Computed values

Crystal, Symmetry, System, Method, Remark, Result
D022 VNi3, "I4/mmm, tetragonal", "J ⟂ [010] within the (101) surface plane, single crystal, Fuchs-Sondheimer-type diffuse surfaces with p = 0", r²SCAN + a Boltzmann size-effect model, not checked against measurements; its bulk resistivity comes from a calculation that missed its lab check, 295 K resistivity of a 5 nm-thick film 23.3 micro-ohm cm; 295 K resistivity of a 10 nm-thick film 18.2 micro-ohm cm; 295 K resistivity of a 20 nm-thick film 15.4 micro-ohm cm
LiPt, P-6m2, "(10-11) top surface, current in that plane and perpendicular to [-12-10], single crystal with fully diffuse surfaces", r²SCAN + a Boltzmann size-effect model, not checked against measurements; its bulk resistivity comes from a calculation that missed its lab check, 295 K resistivity of a 5 nm-thick film 33.2 micro-ohm cm; 295 K resistivity of a 10 nm-thick film 22.5 micro-ohm cm; 295 K resistivity of a 20 nm-thick film 16.5 micro-ohm cm
Ca2MgPt2, "Immm, orthorhombic", "no grain boundaries, completely diffuse surface scattering, orientation average", RPBE + a Boltzmann size-effect model, not checked against measurements; its bulk resistivity comes from a calculation that missed its lab check, 295 K resistivity of a 5 nm-thick film 24.5 micro-ohm cm; 295 K resistivity of a 10 nm-thick film 17.3 micro-ohm cm; 295 K resistivity of a 20 nm-thick film 13.4 micro-ohm cm; 295 K resistivity of a 50 nm-thick film 10.8 micro-ohm cm
SrNi3Ge2, P63/mmc, "averaged over orientations, single crystal with fully diffuse surfaces", r²SCAN + a Boltzmann size-effect model, not checked against measurements; its bulk resistivity comes from a calculation that missed its lab check, 295 K resistivity of a 5 nm-thick film 136 micro-ohm cm; 295 K resistivity of a 10 nm-thick film 103 micro-ohm cm; 295 K resistivity of a 20 nm-thick film 85.2 micro-ohm cm; 295 K resistivity of a 50 nm-thick film 74.5 micro-ohm cm
LiRuIn2, "Fm-3m, cubic", "J ⟂ [10-1] within the (111) surface plane, single crystal, Fuchs-Sondheimer-type diffuse surfaces with p = 0", r²SCAN + a Boltzmann size-effect model, not checked against measurements; its bulk resistivity comes from a calculation that missed its lab check, 295 K resistivity of a 5 nm-thick film 19.9 micro-ohm cm; 295 K resistivity of a 10 nm-thick film 15.7 micro-ohm cm; 295 K resistivity of a 20 nm-thick film 13.4 micro-ohm cm
YIr2Si2, I4/mmm, "(110) top surface, current along [1-11], single crystal with fully diffuse surfaces", r²SCAN + a Boltzmann size-effect model, not checked against measurements; its bulk resistivity comes from a calculation that missed its lab check, 295 K resistivity of a 5 nm-thick film 23.7 micro-ohm cm; 295 K resistivity of a 10 nm-thick film 19.4 micro-ohm cm; 295 K resistivity of a 20 nm-thick film 17.0 micro-ohm cm
CsCl-type MgAg, -, "(110) surface orientation, [001] transport direction, no grain boundaries, purely diffuse surface scattering", r²SCAN + a Boltzmann size-effect model, not checked against measurements; its bulk resistivity comes from a calculation that missed its lab check, 295 K resistivity of a 5 nm-thick film 8.20 micro-ohm cm; 295 K resistivity of a 10 nm-thick film 6.38 micro-ohm cm; 295 K resistivity of a 20 nm-thick film 5.22 micro-ohm cm
Ru2Al3, "I4/mmm, tetragonal", "J ⟂ [010] within the (101) surface plane, single crystal, Fuchs-Sondheimer-type diffuse surfaces with p = 0", r²SCAN + a Boltzmann size-effect model, not checked against measurements; its bulk resistivity comes from a calculation that missed its lab check, 295 K resistivity of a 5 nm-thick film 54.0 micro-ohm cm; 295 K resistivity of a 10 nm-thick film 38.3 micro-ohm cm; 295 K resistivity of a 20 nm-thick film 29.5 micro-ohm cm
Ni2Ga3, P-3m1, "(11-20) top surface, current along [0001], single crystal with fully diffuse surfaces", r²SCAN + a Boltzmann size-effect model, not checked against measurements; its bulk resistivity comes from a calculation that missed its lab check, 295 K resistivity of a 5 nm-thick film 19.7 micro-ohm cm; 295 K resistivity of a 10 nm-thick film 15.2 micro-ohm cm; 295 K resistivity of a 20 nm-thick film 12.4 micro-ohm cm
hexagonal rhenium diboride, "P6_3/mmc, hexagonal", "no grain boundaries, completely diffuse surface scattering, orientation average", RPBE + a Boltzmann size-effect model, not checked against measurements; its bulk resistivity comes from a calculation that missed its lab check, 295 K resistivity of a 5 nm-thick film 23.9 micro-ohm cm; 295 K resistivity of a 10 nm-thick film 17.1 micro-ohm cm; 295 K resistivity of a 20 nm-thick film 13.4 micro-ohm cm; 295 K resistivity of a 50 nm-thick film 11.1 micro-ohm cm
CsCl-type TiRe, -, "(110) surface orientation, [001] transport direction, no grain boundaries, purely diffuse surface scattering", r²SCAN + a Boltzmann size-effect model, not checked against measurements; its bulk resistivity comes from a calculation that missed its lab check, 295 K resistivity of a 5 nm-thick film 12.5 micro-ohm cm; 295 K resistivity of a 10 nm-thick film 9.57 micro-ohm cm; 295 K resistivity of a 20 nm-thick film 8.01 micro-ohm cm
tetragonal WSi2, I4/mmm, "(111) top surface, current in that plane and perpendicular to [1-10], single crystal with fully diffuse surfaces", r²SCAN + a Boltzmann size-effect model, not checked against measurements; its bulk resistivity comes from a calculation that missed its lab check, 295 K resistivity of a 5 nm-thick film 43.4 micro-ohm cm; 295 K resistivity of a 10 nm-thick film 27.7 micro-ohm cm; 295 K resistivity of a 20 nm-thick film 18.8 micro-ohm cm
B2 rhodium aluminide, -, "(001) surface orientation, [100] transport direction, no grain boundaries, purely diffuse surface scattering", r²SCAN + a Boltzmann size-effect model, not checked against measurements; its bulk resistivity comes from a calculation that missed its lab check, 295 K resistivity of a 5 nm-thick film 32.9 micro-ohm cm; 295 K resistivity of a 10 nm-thick film 19.4 micro-ohm cm; 295 K resistivity of a 20 nm-thick film 12.0 micro-ohm cm
khatyrkite (copper dialuminide), -, "(111) surface orientation, [10-1] transport direction, no grain boundaries, purely diffuse surface scattering", r²SCAN + a Boltzmann size-effect model, not checked against measurements; its bulk resistivity comes from a calculation that missed its lab check, 295 K resistivity of a 5 nm-thick film 12.7 micro-ohm cm; 295 K resistivity of a 10 nm-thick film 9.12 micro-ohm cm; 295 K resistivity of a 20 nm-thick film 7.21 micro-ohm cm
V3B2, "P4/mbm, tetragonal", "(100) surface orientation, [001] transport direction, no grain boundaries, purely diffuse surface scattering", r²SCAN + a Boltzmann size-effect model, not checked against measurements; its bulk resistivity comes from a calculation that missed its lab check, 295 K resistivity of a 5 nm-thick film 16.3 micro-ohm cm; 295 K resistivity of a 10 nm-thick film 12.0 micro-ohm cm; 295 K resistivity of a 20 nm-thick film 9.44 micro-ohm cm
LuPdAl, P-62m, "(10-11) top surface, current along [-12-10], single crystal with fully diffuse surfaces", PBEsol + a Boltzmann size-effect model, not checked against measurements; its bulk resistivity comes from a calculation that missed its lab check; the lattice has imaginary phonons at 295 K in one or more functionals, 295 K resistivity of a 5 nm-thick film 54.7 micro-ohm cm; 295 K resistivity of a 10 nm-thick film 46.7 micro-ohm cm; 295 K resistivity of a 20 nm-thick film 42.6 micro-ohm cm